First-principles data

DFT (r2SCAN) predicts that H at a vacancy trap on the Cu sublattice of CuAl₂ in I4/mcm, tetragonal (nearest neighbors of H: 2 Al) (remark: rough, from a coarse k-mesh) has a relaxation volume of -1.5 Å³.
ωB97M-V//ωB97X-D3(BJ) gives gaseous Me-amd (name: the neutral radical of the N,N'-dimethylacetamidinato ligand) a change in the cation's energy on relaxing from the neutral's geometry (the cation is rearranged) of -0.85 eV and a change in the anion's energy on relaxing from the neutral's geometry of -0.21 eV.
ωB97M-V//ωB97X-D3(BJ) predicts that gaseous Hf(OiPr)2 (name: diisopropoxohafnium) (remark: not checked against measurements) has a vertical ionization energy of 6.54 eV, an adiabatic ionization energy of 6.11 eV, an adiabatic electron affinity of 0.12 eV and an anion vertical detachment energy of 0.34 eV.
DFT (r2SCAN) gives an O atom (bonded to 2 In and 1 Ga; to 2 In, 1 Ga and 1 Zn without the defect; 3.88 Å from the defect) at interstitial H (charge -1; as a hydroxyl; nearest metals Zn at 2.4 Å, In at 2.6 Å, In at 2.6 Å, Zn at 2.8 Å and In at 3.2 Å) in amorphous InGaZnO₄ (a-InGaZnO₄) (remark: not checked against measurements; a learned potential made the glass; it may ionize in a larger cell; metals trap two of the electrons, and in HSE06 such forms are almost never as stable as charge +1; includes a lasting rearrangement of the glass; without the cell's charged background, about 0.2 eV higher per unit of positive charge; with the core hole its sign may differ) an initial-state O 1s binding-energy shift (relative to its element's mean in the defect-free film) of -0.40 eV and an initial-state O 1s binding-energy shift (relative to the same atom without the defect) of -0.11 eV.
PW6B95-D3(BJ)//ωB97X-D3(BJ) predicts that the gas-phase reaction MoOF4 + Si(NH2)(OSiH3)3 → Mo(NHSi(OSiH3)3)(OH)F4 (second reactant: a molecular model of an amino group on oxide; surface modeled: silicon oxynitride) (remark: not checked against measurements) has an activation enthalpy at 298 K (from separated reactants, singlet path) of 126.8 kJ/mol.
r2SCAN + T-matrix and Boltzmann transport gives silicon-site titanium in beta-Si₃N₄ in P6₃/m, hexagonal (uncharged defects at 1E20/cm3, mean over crystal directions) (remark: this method missed its lab check; this method makes the pure crystal's conductivity far too high; a defect's relative effect may be much too large) a reduction of the lattice thermal conductivity at 300 K of 48 %.
r2SCAN+rVV10 gives wurtzite AlN ((0001) film at 0% biaxial strain) a mean Bader charge of Al of 2.50 e and a mean Bader charge of N of -2.50 e.
ωB97M-V//r2SCAN+rVV10 predicts that the reaction OH* + MeSO3H → O3SMe* + H2O (surface group's replacement) on hydroxylated wurtzite ZnO(0001), with 5.6 bridging OH per nm² (1.08 nm² cell) (remark: not checked against measurements; the polar slab has an unscreened field; the product isn't quite the equation's) has a reaction energy (from the separated reactants to the separated products) of -1.79 eV, a reaction energy (from the separated reactants to the adsorbed products, before desorption) of -2.92 eV and a desorption energy of the gaseous product of 1.13 eV.
optB88-vdW//rev-vdW-DF2 gives HN(CH₃)₂ adspecies on the Si termination of NbSi₂(101̄2) (remark: the same calculation in rev-vdW-DF2 missed its lab check on binding energies) a harmonic free energy of adsorption at 10 Pa (200 °C) of 0.10 eV, a harmonic free energy of adsorption at 10 Pa (300 °C) of 0.35 eV and a harmonic free energy of adsorption at 10 Pa (400 °C) of 0.60 eV.
r2SCAN+rVV10 predicts that one Ca atom on free-standing monolayer 1H-MoS2 with two neighbouring empty S columns (remark: this method missed its lab check) has an energy relative to the free atom (at the transition state for passing through) of -0.64 eV, an energy relative to bulk Ca (at the transition state for passing through) of 1.59 eV and an energy relative to an adatom on the pristine sheet (at the transition state for passing through) of 1.12 eV.
rev-vdW-DF2 gives Ag in place of one Si atom 0.4 Å below the Si-terminated TaSi2(10-12) surface (remark: this method missed its lab check on pure metals) a substitution energy (Ag taken from solid Ag, Si returned to solid Si) of 1.11 eV and a segregation energy (from the like site 4.2 Å deep, negative if this site is favored) of -1.17 eV.
optB88-vdW//rev-vdW-DF2 gives the reaction Al(CH3CH(CH2)CH3)3* → Al(CH3CH(CH2)CH3)2* + CH3CH(CH2)CH3* on Al/Ni-terminated NiAl(110) precovered with 1.8 (Cp) per nm² (periodic surface cell of 1.64 square nanometres) (remark: the same calculation in rev-vdW-DF2 missed its lab check on clean surfaces' barriers; the saddle has no imaginary mode on a rigid slab; getting through the layer probably has a higher barrier; it binds differently on the clean surface) an energy of the transition state less that on the clean surface, both relative to the gas of 0.01 eV.
hybrid DFT (HSE06) gives Pd on La's site in hexagonal La2O3 in P-3m1 (remark: a further charge may be stable) a highest stable charge of 3 e and a lowest stable charge of -3 e.
r2SCAN+rVV10 gives a single Ag_ad on bare, dimerized Ge(100) (buckled, p(2×2)) (not reacted with the substrate) (remark: this method missed its lab check; may include a change of the surface itself) a binding energy against the free atom (positive if bound) of 2.31 eV.
r2SCAN+rVV10 predicts that the reaction O-Si(SiCl3)Cl2* + H2O → O-Si(SiCl3)Cl(OH)* + HCl (co-reactant's ligand exchange; following O-H* + Si2Cl6 → O-Si(SiCl3)Cl2* + HCl; the grafted Si is bonded to one O of the surface; SiCl3 = trichlorosilyl) on amorphous SiO2 with 4.1 OH per nm² (1.45 nm² cell) (remark: not checked against measurements; one patch of a glass that a learned potential made) has an adsorption energy before reaction (negative if bound) of -0.54 eV, a reaction energy (from the separated reactants to the separated products) of -0.28 eV, a reaction energy (from the separated reactants to the adsorbed products, before desorption) of -0.55 eV and a desorption energy of the gaseous product of 0.28 eV.
ωB97X-D3(BJ) gives gaseous POF (name: fluorooxophosphorus) a P-O distance of 1.454 Å, a P-F distance of 1.585 Å and a F-P-O angle of 110 degrees.
transition-state theory on optB88-vdW//r2SCAN+rVV10 gives dimethylbis(methylcyclopentadienyl)hafnium adsorbed on a full inhibitor layer of bis(dimethylamino)dimethylsilane (bound by SiMe2(NMe2)2 + H* → SiC4H12N* + C2H7N; 1.7 per nm²), less one molecule per cell, on amorphous HfO2 with 6.7 OH per nm² (1.19 nm² cell) (remark: not checked against measurements; one patch of a glass that a learned potential made; with estimated vibrations) a Arrhenius activation energy of molecular desorption (250 °C) of 1.45 eV, a log10 of the rate constant of molecular desorption in s⁻¹ (150 °C) of 1.1, a log10 of the rate constant of molecular desorption in s⁻¹ (250 °C) of 4.4 and a log10 of the rate constant of molecular desorption in s⁻¹ (350 °C) of 6.6.
ωB97M-V//ωB97X-D3(BJ) predicts that formation of the NH₂⁻ fragment ion from gas-phase As(NH₂)₂⁻ by neutral loss of As(NH₂) (remark: not checked against measurements; a ground state's spin is unsure) has a dissociation energy at 0 K of 2.79 eV.
transition-state theory on r2SCAN+rVV10 gives the reaction Si2H6(g) → Si2H5* + H* (dissociative adsorption) at the two atoms of one dimer (bare Si and bare Si) on clean Si(001)-(2×1) surface with one Sn substituted just below the reaction site (2.36 nm² simulation cell) (remark: this method missed its lab check on barriers) a log10 of the rate of crossing the barrier in s⁻¹ (from the gas at 1 Torr, per free site, 400 °C) of 4.2, a log10 of the rate of crossing the barrier in s⁻¹ (from the gas at 1 Torr, per free site, 600 °C) of 3.7, a log10 of the rate of crossing the barrier in s⁻¹ (from the gas at 1 Torr, per free site, 800 °C) of 3.4, a log10 of the rate of crossing the barrier in s⁻¹ (from the gas at 1 Torr, per free site, 1000 °C) of 3.2, a log10 of the rate constant of crossing the barrier in s⁻¹ (from the adsorbed state, 400 °C) of 10.9 and a log10 of the rate constant of crossing the barrier in s⁻¹ (from the adsorbed state, 600 °C) of 11.2.
RPBE on r2SCAN geometries predicts that aluminum diffusion via vacancies in MoC in P6̄m2, hexagonal (Mo-site substitutional–vacancy pair, vacancy also on the Mo site) (remark: the same calculation in r2SCAN missed its lab check) has an activation energy of diffusion at a fixed vacancy concentration of 2.10 eV.
r2SCAN + Landauer transport predicts that the Σ75 (7-51)[11-2] symmetric tilt grain boundary in rock-salt ZrN (remark: this method missed its lab check on pure metals' clean boundaries; may not be converged) has a specific resistance of 1.14 fΩ m², a mean electron reflection probability of 56.3 % and a Landauer conductance per area of 0.4945 ×10¹⁵ S/m².
ωB97M-V//ωB97X-D3(BJ) gives the gas-phase dissociative electron attachment e⁻ + Ge(dmamp)2 → Ge(dmamp)⁻ (rearranged) + dmamp (dmamp: 1-dimethylamino-2-methyl-2-propoxo) (remark: not checked against measurements) a thermochemical threshold energy at 0 K of 4.06 eV.
DLPNO-CCSD(T)/CBS//B3LYP-D4 plus ωB97M-V/SMD solvation gives HF-induced Si–Si bond scission in the silicon model cluster SiH₂(OH)–SiF₃ in the aqueous phase (with 3 extra explicit water molecules and 1 M etchant, via an associative route) (remark: this method missed its lab check) a Gibbs energy of the reactant complex relative to the separated reactants (25 °C) of 24.4 kJ/mol, a Gibbs energy of the first transition state relative to the separated reactants (Si-F forms and 2 H transfers, 25 °C) of 48.9 kJ/mol, a Gibbs energy of the first intermediate relative to the separated reactants (adduct, 25 °C) of 28.8 kJ/mol, a Gibbs energy of the second transition state relative to the separated reactants (Si-Si breaks, 25 °C) of 50.2 kJ/mol, a Gibbs energy of the second intermediate relative to the separated reactants (with the bond broken and a new group on the center, 25 °C) of 38.6 kJ/mol and a Gibbs energy of the third transition state relative to the separated reactants (Si-O forms and H transfer, 25 °C) of 30.5 kJ/mol.
scalar-relativistic r2SCAN predicts that a pair of neutral H and W atoms in vacuum (best candidate found for the electronic ground state) has a highest occupied orbital energy (1.3 Å apart) of -4.34 eV and a highest occupied orbital energy (1.4 Å apart) of -4.44 eV.
DFT (r2SCAN) gives an O atom (bonded to 2 In and 1 Zn; 3.78 Å from the defect) at interstitial H (charge +1; as a hydroxyl; nearest metals Zn at 2.3 Å, Zn at 2.4 Å, Zn at 2.5 Å, Zn at 2.6 Å and In at 2.7 Å) in amorphous mixed oxide of indium, gallium and zinc in the atomic proportions 1:1:4 (remark: not checked against measurements; a learned potential made the glass; without the cell's charged background, about 0.2 eV higher per unit of positive charge; with the core hole its sign may differ) an initial-state O 1s binding-energy shift (relative to its element's mean in the defect-free film) of 0.03 eV and an initial-state O 1s binding-energy shift (relative to the same atom without the defect) of 0.19 eV.
DFT-LDA gives cerium-doped HfO₂, antipolar orthorhombic phase (Pbca), dopant concentration 18.8% of cation sites (stress-free, Hf₂₆Ce₆O₆₄ SQS supercell, one configuration) (remark: not checked against measurements) an energy relative to the polar Pca21 phase of -4.6 meV per formula unit.
CCSD(T)//ωB97X-D3(BJ) predicts that the gas-phase dissociative ionization e⁻ + In(NMe2) → In + NMe2⁺ + 2 e⁻ (remark: not checked against measurements; a ground state's spin is unsure; the ion is taken intact, though it has a lower isomer) has a thermochemical threshold energy at 0 K of 11.47 eV.
RPBE predicts that a supported Ru_4 cluster on the θ-TaN(0001) surface with a complete NH layer in the next N positions (not reacted with the substrate) (remark: the same calculation in r2SCAN+rVV10 missed its lab check; a lower flat form between the capping groups may have been missed; rests on an intact structure that is metastable against reacting with the surface; an idealized termination) has an energy of the heaped or upright form less the flat-lying form of -1.16 eV.
HSE06 on r2SCAN+rVV10 geometries predicts that the antipolar Pbca phase of ZrO₂ with Y substituted on 6.25% of the cation sites and 1.56% of the O sites vacant for charge compensation (in-plane lattice fixed to the polar phase's (001) plane at -2% biaxial strain, most stable orientation of this phase, one Zr₃₀Y₂O₆₃ special quasirandom structure) (remark: not checked against measurements) has an energy relative to the polar Pca21 film of -29.5 meV per formula unit.
DFT (r2SCAN) predicts that hydrogen at an interstitial site in NbAl₃ in I4/mmm, tetragonal (lowest-energy site, H coordinated by 1 Nb and 4 Al) (remark: rough, from a coarse k-mesh) has a relaxation volume of 1.9 Å³.
RPBE//PBE0-D3(BJ) predicts that the gas-phase reaction Al(CH3CH(CH2)CH3)2F → Al(CH3CH(CH2)CH3)(CH3CHCH2)F + CH3 (remark: not checked against measurements) has a reaction enthalpy at 298 K of 275.3 kJ/mol.
r2SCAN+rVV10 predicts that a free-standing (110) film of 8 cation layers cut from cubic (fluorite, Fm-3m) CeO2 (with 2 × (O replaced by NH) on each face per 42 Å² cell) (remark: not checked against measurements) has an effective coordination number in cation layer 1 (counted from the surface, mean of both faces) of 6.0, an effective coordination number in cation layer 2 (counted from the surface, mean of both faces) of 7.9, an effective coordination number in cation layer 3 (counted from the surface, mean of both faces) of 8.0 and an effective coordination number in cation layer 4 (counted from the surface, mean of both faces) of 8.0.